First-principles data

1. cubic CsRbInBiI6 (space group F-43m): PET-OMat-S (machine-learned potential) volume 52 Å³ per atom
2. tetragonal Pt6SnPb (space group P4/mmm): r²SCAN volume 17 Å³ per atom
3. orthorhombic FeCo10Ni (space group Pmm2): MEAM (force field) volume 11 Å³ per atom
4. orthorhombic Rb4I3BrF4 (space group Amm2): GGA-PBEsol volume 29 Å³ per atom